triclinic AgFe2I2Br6 [P-1, #2]
functional: r2SCAN+U+rVV10
mean atomic volume: 34.6 Å³ per atom

cubic IrBe5 [F-43m, #216]
functional: DFT-r2SCAN
mean atomic volume: 8.7 Å³ per atom

CaMgZn [P-62m]
functional: DFT-r2SCAN
mean atomic volume: 24.4 Å³ per atom

MgIrPdZn [Pmmm]
functional: DFT-r2SCAN
mean atomic volume: 14.2 Å³ per atom

orthorhombic Y2RhSbO7 [Imma, #74]
functional: DFT-r2SCAN
mean atomic volume: 12.2 Å³ per atom

monoclinic Hf2Ti4Sn3C3 [C2/c, #15]
functional: DFT-r2SCAN
mean atomic volume: 15.7 Å³ per atom

tetragonal La2RhPt3Zn4 [P-4m2, #115]
functional: DFT-r2SCAN
mean atomic volume: 19.1 Å³ per atom

rhombohedral Zn2CoF6 [R3, #146]
functional: r2SCAN+U
mean atomic volume: 12.4 Å³ per atom